Task: estimate the DFT-r2SCAN result for Au2Cs3I (space group #71) (-1% [001] uniaxial strain).
Answer: lowest zone-center optical phonon frequency (negative if imaginary) 24.98 cm-1

Q: What does r2SCAN+D3(BJ) give for KHCl2 (space group R-3m)?
A: The lowest zone-center optical phonon frequency (negative if imaginary) is 90.48 cm-1, the one-third of the trace of the high-frequency dielectric tensor is 2.090, the n_avg (long-wavelength limit, mean over directions) is 1.446 and the refractive index difference ne − no is 0.182.

When unstrained AlAs (F-43m) is measured, the electronic permittivity is 8.16 (300 K) and the refractive index is 2.95 (at 850 nm).
Task: estimate the DFT-r2SCAN result for cubic AlAs (-1.5% [110] uniaxial strain).
Answer: lowest zone-center optical phonon frequency (negative if imaginary) 358.3 cm-1, one-third of the trace of the high-frequency dielectric tensor 8.189 and n_avg (long-wavelength limit, mean over directions) 2.862

Q: What does EAM (force field) give for Co4FePd (space group #156)?
A: The lowest zone-center optical phonon frequency (negative if imaginary) is 57.21 cm-1.

Task: estimate the DFT (LDA) result for Al4As2InSb3 (space group #119).
Answer: lowest zone-center optical phonon frequency (negative if imaginary) 48.75 cm-1

Task: estimate the PET-OMat-S (machine-learned potential) result for Al2InMn (space group #139).
Answer: lowest zone-center optical phonon frequency (negative if imaginary) 90.64 cm-1

Q: What does DFT-r2SCAN give for AlFe2Sc2 (space group #71) (remark: doubtful)?
A: The lowest zone-center optical phonon frequency (negative if imaginary) is 142.2 cm-1.

Task: estimate the rVV10 result for PbPtS6Zr (space group #156).
Answer: lowest zone-center optical phonon frequency (negative if imaginary) 21.21 cm-1

Q: What does DFT-PBEsol give for Al2CaCu4 (space group #139)?
A: The lowest zone-center optical phonon frequency (negative if imaginary) is 99.37 cm-1, the e-ph resistivity at 300 K (I ∥ ab) is 8.641 uOhm cm, the c-axis resistivity due to electron-phonon scattering at 300 K is 12.74 uOhm cm, the electron-phonon interaction constant lambda is 0.271 and the mean free path le of conduction electrons at 300 K is 13.32 nm.

Q: What does MACE-MPA-0 (machine-learned potential) give for BaCuIn5 (space group #123)?
A: The lowest zone-center optical phonon frequency (negative if imaginary) is -25.13 cm-1.

Q: What does DFT (LDA) give for In2Al2SbAs3 (space group Cm)?
A: The lowest zone-center optical phonon frequency (negative if imaginary) is 44.16 cm-1.

Task: estimate the DFT-PBEsol result for HfN4TiZr2 (space group #187).
Answer: lowest zone-center optical phonon frequency (negative if imaginary) 118.2 cm-1, e-ph resistivity at 300 K (I ∥ ab) 27.69 uOhm cm, c-axis resistivity due to electron-phonon scattering at 300 K 9.338 uOhm cm, electron-phonon interaction constant lambda 0.340 and mean free path le of conduction electrons at 300 K 9.237 nm

Q: What does PET-OMat-S (machine-learned potential) give for BeBi4CdGe2 (space group #82)?
A: The lowest zone-center optical phonon frequency (negative if imaginary) is 29.97 cm-1.

Q: What does r2SCAN+D3(BJ) give for AsF4 (space group P1) (at 6 GPa)?
A: The lowest zone-center optical phonon frequency (negative if imaginary) is 45.06 cm-1.

Task: estimate the MACE-MPA-0 (machine-learned potential) result for AuPt2Zn3 (space group #123) (pressurized to 1.5 GPa).
Answer: lowest zone-center optical phonon frequency (negative if imaginary) 46.38 cm-1

Q: What does DFT (LDA) give for delafossite CuInO2 (space group R-3m) (+1.2% shear strain between [11-20] and [1-100])?
A: The lowest zone-center optical phonon frequency (negative if imaginary) is 124.0 cm-1.

Q: What does DFT-PBEsol give for Na3SbTe3 (space group #160)?
A: The lowest zone-center optical phonon frequency (negative if imaginary) is 37.98 cm-1.

Q: What does PET-MAD-S 1.6 (machine-learned potential) give for NiCu2In4 (space group R-3m)?
A: The lowest zone-center optical phonon frequency (negative if imaginary) is 75.04 cm-1.

Task: estimate the DFT-PBEsol result for C2N4NbV5 (space group #38).
Answer: lowest zone-center optical phonon frequency (negative if imaginary) 189.5 cm-1, electron-phonon interaction constant lambda 0.406 and mean free path le of conduction electrons at 300 K 5.665 nm

Task: estimate the DFT-r2SCAN result for Cd3HgZn2Se6 (space group P3m1).
Answer: lowest zone-center optical phonon frequency (negative if imaginary) 19.65 cm-1, mean phonon thermal conductivity κph at a temperature of 300 K 1.860 W/(m·K), κ_lat ⊥ c at 300 K 2.216 W/(m·K) and average κL at 300 K (isotopically pure) 1.883 W/(m·K)

Task: estimate the PET-OMAD-S (machine-learned potential) result for CaSi2Zn (space group #166).
Answer: lowest zone-center optical phonon frequency (negative if imaginary) 127.4 cm-1

Q: What does PET-OMat-S+D3(BJ) (machine-learned potential) give for Ba2CaO8V2 (space group #166)?
A: The lowest zone-center optical phonon frequency (negative if imaginary) is -124.3 cm-1.

Q: What does PET-OMAD-S (machine-learned potential) give for PtPdIn (space group C2/m)?
A: The lowest zone-center optical phonon frequency (negative if imaginary) is 70.95 cm-1.

Q: What does DFT-r2SCAN give for La2S2Te (space group #71)?
A: The lowest zone-center optical phonon frequency (negative if imaginary) is 32.30 cm-1.